First-principles data

crystal; symmetry; case; theory; remark; result
rough fcc Ir(111) surface with 0.25 monolayer of self-adatoms randomly distributed over lattice sites; -; ensemble average over 2 supercells, each 102 Å² in surface area; PBEsol + Boltzmann transport; the same calculation in r2SCAN missed its lab check; "diffuseness 1 - p of electron scattering (share of drift momentum lost, 0 if specular) 0.834; added resistivity times thickness per surface of a thick film 4.90 μΩ cm nm"
thermal ALD of CoSi on Co/Si-terminated CoSi(100) from Co(Me-amd)2, then SiCl4, then H2; -; doses: 10 Pa for 2 s then 100 Pa for 10 s then 100 Pa for 10 s, with 5 s purges, Me-amd: N,N'-dimethylacetamidinate; a mean-field microkinetic model on RPBE//rev-vdW-DF2 (worse than guessing on published processes); "this model missed its lab check; growth from the precursor alone may be false; the precursor already loosens a ligand as it lands; the model has no sink for the precursor's carbon, so any that stays limits growth; unlimited, CVD-like growth from an endless supply of gas, off the film's composition, with solid C favoured"; "net Co growth per cycle (100 °C) 5.1 atoms/nm²; net Si growth per cycle (100 °C) 0.00 atoms/nm²; net Co growth per cycle (200 °C) 290 atoms/nm²; net Si growth per cycle (200 °C) 0.00 atoms/nm²; net Co growth per cycle (300 °C) 66 atoms/nm²; net Si growth per cycle (300 °C) 0.00 atoms/nm²"
gaseous YH; -; name: yttrium monohydride; PBE0-D3(BJ)//ωB97X-D3(BJ); not checked against measurements; "vertical ionization energy 6.19 eV; adiabatic ionization energy 6.18 eV; vertical electron affinity 0.42 eV; adiabatic electron affinity 0.49 eV; anion vertical detachment energy 0.54 eV"
[MnF5(H2O)]2- + F- = [MnF6]3- + H2O (aqueous); -; -; PBE0-D3(BJ)/SMD//B3LYP-D4 with 12 explicit outer waters; "the same calculation in ωB97M-V/SMD missed its lab check; the method's mean absolute error on like measurements is 2.2 log units"; log10 of the binding constant at 25 °C -5.0
amorphous InGaZnO4 with one O atom replaced by N; -; at an O site originally bonded to Ga at 1.88 Å, Zn at 2.06 Å, Ga at 2.15 Å, In at 2.18 Å; HISS; "a learned potential made the glass; not checked against measurements, and a related check on crystals missed; one site in one model; may include the glass's own relaxation; includes a lasting rearrangement of the glass"; "transition level below conduction band (+1/-1) 1.46 eV; transition level above valence band (+1/-1) 1.80 eV"
the aqueous conversion of [CrCl2(H2O)3] (square pyramidal, quintet) to [CrCl2(H2O)4] (octahedral, quintet); -; balanced by liquid water; LC-ωPBE-D3(BJ)/SMD//B3LYP-D4 with no outer waters; not checked against measurements; standard Gibbs energy change at 25 °C 13.9 kJ/mol
Si; Fd-3m, No. 227; Ga_Si at the (111) intrinsic stacking fault, net charge 0, dopant plus its carrier, as at high doping levels; HSE06 on r2SCAN geometries (VASP); "not checked against measurements; the cell has little or no gap; may be wrong, to judge by measurements"; segregation energy (on the site nearest the fault plane, negative if bound) -0.132 eV
ionizing collision of an electron with a free RhCl(NH2) molecule producing Rh(NH2) + Cl⁺ + 2e; -; -; CCSD(T)//ωB97X-D3(BJ); "not checked against measurements; a ground state's spin is unsure"; thermochemical threshold energy at 0 K 16.39 eV
shorted capacitor of wurtzite Al0.67Sc0.33N (0001) on Pt(111) and under Ti-ended TiN(111); -; 8 cation planes thick, ordered alloy with zigzag chains of the rarer cation, fcc Pt and rock-salt TiN strained to fit the film, abrupt single-domain model, polarized away from the top interface; PBEsol on r2SCAN+rVV10 geometries; "not checked against measurements; the top electrode is strained by up to 5.6%"; out-of-plane electric field in the film (negative if it opposes the polarization) 8.0 MV/cm
amorphous SiO2 with 4.1 OH per nm²; -; "tricarbonyl(trimethylenemethane)ruthenium adsorbed on a full inhibitor layer of butanoic acid (bound by nPrCOOH + OH* → C4H7O2* + H2O; 3.4 per nm²), 1.45 nm² cell, gas at 10 Pa"; transition-state theory on optB88-vdW//r2SCAN+rVV10; "not checked against measurements; one patch of a glass that a learned potential made; the slab has a lower form; with estimated vibrations"; log10 of the equilibrium fractional coverage by the intact molecule, ignoring reactions (250 °C) -5.5
sigma-9 (114)[1-10] symmetric tilt grain boundary in bcc W containing C; -; solute coverage of one atom per 0.85 nm²; RPBE; only its sign in r2SCAN was checked against measurements; Rice-Wang change in the work of separation per solute atom (negative if embrittling) (solute at its most stable site on either fracture surface) -0.01 eV
amorphous GaZnO_x (Ga/Zn = 1/1); -; "Ga atom (neighbours O at 1.82, 1.82, 1.85 and 1.90 Å; nearest metal Zn at 3.07 Å; 4.17 Å from the defect) at an O vacancy holding two H (charge +1; as H2; the missing O was bonded to 2 Ga and 2 Zn; nearest metals Ga at 1.9 Å, Zn at 2.4 Å, Zn at 3.0 Å, Zn at 3.0 Å and Ga at 3.1 Å)"; LAK on r2SCAN geometries; "not checked against measurements; a learned potential made the glass; the isotropic part lacks core polarization; this form is never the stable one in HSE06"; "isotropic ⁶⁹Ga hyperfine coupling 57.1 MHz; principal ⁶⁹Ga hyperfine value (smallest in size) 54.8 MHz; principal ⁶⁹Ga hyperfine value (middle in size) 54.9 MHz; principal ⁶⁹Ga hyperfine value (largest in size) 61.4 MHz"